Ga2CoV (P4/mmm) by r2SCAN meta-GGA => lowest zone-centre optic mode frequency (negative when imaginary) 160.2 1/cm